Computed values

crystal & symmetry & theory & remark & ΔHf [eV per atom] & measured \\
\hline
HfTi5C6 & P-3m1 & PBEsol+SOC & doubtful: it includes the strain energy of another functional's geometry & -0.90 & - \\
Ca3MgCdAl & I4/mmm, #139 & mBEEF & - & -0.21 & - \\
TiIrZn2 & F-43m & LDA & - & -0.42 & - \\
Sc2Pt3Zn & P-3m1, #164 & SG4 & - & -0.97 & - \\
Zr2SnN & R3m & PET-OMat-S (machine-learned potential) & - & -1.16 & - \\
Ti2Mo2Ru & I4/mmm, #139 & LDA & doubtful: it includes the strain energy of another functional's geometry & -0.44 & - \\
SrMg4Ge3 & P4/mmm, #123 & MS1 & - & -0.39 & - \\
AlAsO4 & P2/c, #13 & LDA & - & -2.22 & AlAsO4 (P3121): formation enthalpy = -1431.1 kJ/mol (298.15 K) \\